DFT results

[r²SCAN] interstitial H near the interface of HfO2 on Ge(001), 3.8 Å into the amorphous HfO2 from interface 1, the upper (001) face of Ge against HfO2, bonded to 1 O at charge +1, bonded to 3 Hf at charge -1, Fermi level at the VBM of Ge, against H2 molecules (remark: one site in one model; includes a wider rearrangement of the stack; its depth differs with its charge; not checked against measurements): formation energy (q = +1) = -0.59 eV
[rev-vdW-DF2] CH₂CCHCHCHCHCC adsorbate on Al/Cu-terminated θ-phase CuAl₂(101) (remark: this method missed its lab check): formation energy w.r.t. CH₄(g) + H₂(g) = 10.44 eV
[HSE] missing oxygen atom in amorphous In-Zn oxide with an In-to-Zn atomic ratio of 5:1, 7-site average, 3 In around the O site, Fermi level at the CBM, chemical potential from ½O₂ (remark: a learned potential made the glass; not checked against measurements): defect formation energy, q = +2 = 2.00 eV
[r²SCAN] interstitial oxygen near the HfSiO₄/Si(001) heterointerface, 7.8 Å into the Si from interface 2, the lower (001) face of Si against HfSiO4, bonded to 2 Si at charge 0, Fermi level at the VBM of Si, against O2 molecules (remark: one site in one model; not converged with the cell's size; not checked against measurements): formation energy (q = 0) = -2.94 eV
[r²SCAN] V_Ge near the interface of SiO₂ on strain-relaxed Si₀.₂₅Ge₀.₇₅(001), depth 9.0 Å into Si₀.₂₅Ge₀.₇₅ measured from interface 2, site with 3 Ge and 1 Si bonding partners, Fermi energy at the Si₀.₂₅Ge₀.₇₅ VBM, μ_Ge referenced to Ge (remark: one site in one model; not checked against measurements): formation energy (q = -4) = 5.22 eV
[optB88-vdW//rev-vdW-DF2] NH₂NH adsorbed at Ru(101̄5) with 1.2 nm⁻² of pre-adsorbed chd, 1.69 nm² cell, chd: 1,3-cyclohexadiene (remark: the same calculation in rev-vdW-DF2 missed its lab check on clean surfaces): formation energy w.r.t. NH₃(g) + H₂(g) = 0.13 eV
[optB88-vdW//rev-vdW-DF2] TiCpCl adsorbed on Si/Ti-terminated C54-TiSi2(131) (axes a < b < c) (remark: the same calculation in rev-vdW-DF2 missed its lab check): formation energy relative to Ti(s), CH₄(g), HCl(g) and H₂(g) = 0.51 eV
[RPBE//rev-vdW-DF2] SiHI₂ adsorbed on the Si-terminated Mo₃Si(110) surface pre-covered by 8.9 Cl nm⁻², slab cell with a surface area of 1.35 nm² (remark: the same calculation in rev-vdW-DF2 missed its lab check on clean surfaces; the surface itself rearranges): E_form (ref. HI(g), SiH₄(g), H₂(g)) = 0.42 eV
[HSE06 (relaxed in HSE06)] oxygen interstitial (O_i) in a-In-Ga-Zn-O with In:Ga:Zn = 3:2:1, at a site where it rests at charge 0 as a peroxide ion, with O bonded to In at 2.28 Å, In at 2.43 Å, In at 2.49 Å, and O bonded to In at 2.14 Å, In at 2.20 Å, In at 2.43 Å, Fermi level at the conduction band minimum, against ½O2 (remark: a learned potential made the glass; not checked against measurements, and a related check on crystals missed; one site in one model): defect formation energy, q = 0 = 1.23 eV, defect formation energy, q = -2 = -1.58 eV
[rev-vdW-DF2] Mo(cyclo[CCHCHCHCH]) adsorbed on Si-terminated Mo5Si3(110) (remark: this method missed its lab check): energy of formation from Mo(s), CH₄(g) and H₂(g) = 5.33 eV
[r2SCAN+rVV10//rev-vdW-DF2] atomic N adsorbed on Rh(111) precovered with 2.5 Me-amd per nm², 1.57 nm² cell, Me-amd: N,N'-dimethylacetamidinate (remark: the same calculation in rev-vdW-DF2 missed its lab check on clean surfaces; the slab's lower magnetic state isn't used): formation energy w.r.t. NH₃(g) + H₂(g) = 0.34 eV
[RPBE//rev-vdW-DF2] NH₂NH on PF₃-precovered Mo(110) (3.6 PF₃/nm²), slab cell with a surface area of 1.12 nm² (remark: the same calculation in rev-vdW-DF2 missed its lab check on clean surfaces): formation energy w.r.t. NH₃(g) + H₂(g) = 0.16 eV, ΔΔE_ads vs. clean surface (positive = weaker binding) = -0.40 eV